Simulation summary

Compound & System & Theory & Remark & Result \\
\hline
initially clean Ru(0001) after adsorption of 7.9 F atoms per nm² & reaction HF(g) → F(surface) + 1/2 H2(g), 0.76 nm² supercell & r²SCAN+rVV10 & this method missed its lab check & average ΔE of reaction over the coverage range from zero to the present coverage -0.46 eV \\
germanium (100) surface, initially bare with p(2×2) buckled dimers, with 1.6 × 10¹⁴ O atoms/cm² adsorbed & reaction O(g) → O(surface), 1.28 nm² supercell & RPBE//r²SCAN+rVV10 & r2SCAN+rVV10 missed its lab check on metals; a rebuilt layer, which a real surface needn't reach & average ΔE of reaction over the coverage range from zero to the present coverage -4.91 eV \\
initially clean Cu(100) after adsorption of 11.8 N atoms per nm² & reaction NH3(g) → N(surface) + 3/2 H2(g), 1.01 nm² supercell & rev-vdW-DF2//r²SCAN+rVV10 & r2SCAN+rVV10 missed its lab check; the slab may be too thin & average ΔE of reaction over the coverage range from zero to the present coverage 1.68 eV \\
reconstructed hydroxylated hexagonal La2O3(0001) (OH-terminated) with 5.0 OH/nm² replaced by F & reaction OH(surface) + 1/2 F2(g) → F(surface) + 1/2 O2(g) + 1/2 H2(g), 1.20 nm² supercell & RPBE//r²SCAN+rVV10 & not checked against measurements & average ΔE of reaction over the coverage range from zero to the present coverage -1.24 eV \\
HCl-treated amorphous HfO2 with 0.8 HCl/nm² adsorbed on a surface that started with 6.7 OH/nm² & reaction HCl(g) → HCl(surface, split or whole), 1.20 nm² supercell & RPA@PBEsol//r²SCAN+rVV10 & not checked against measurements; a rebuilt layer, which a real surface needn't reach; one patch of a glass that a learned potential made & average ΔE of reaction over the coverage range from zero to the present coverage -1.58 eV \\
mixed H/F-terminated Si(100)-(2×1), made from the one-H-per-dimer-atom surface by replacing 3.4 H per nm² with F & reaction H(surface) + 1/2 F2(g) → F(surface) + 1/2 H2(g), 1.18 nm² supercell & HSE06//r²SCAN+rVV10 & r2SCAN+rVV10 missed its lab check on metals & average ΔE of reaction over the coverage range from zero to the present coverage -3.73 eV \\
pristine rutile SnO2(110) after substitution of 2 Cl for each of 1.6 O/nm² & reaction O(surface) + Cl2(g) → 2 Cl(surface) + 1/2 O2(g), 1.29 nm² supercell & rev-vdW-DF2//r²SCAN+rVV10 & not checked against measurements; sensitive to the slab's thickness & average ΔE of reaction over the coverage range from zero to the present coverage -1.31 eV \\
initially clean Al(111) after adsorption of 3.6 Cl atoms per nm² & reaction 1/2 Cl2(g) → Cl(surface), 0.83 nm² supercell & RPBE//r²SCAN+rVV10 & r2SCAN+rVV10 missed its lab check; a rebuilt layer, which a real surface needn't reach & average ΔE of reaction over the coverage range from zero to the present coverage -1.79 eV; mean differential reaction energy over the coverage step from 1.2 per nm² to this coverage -1.75 eV \\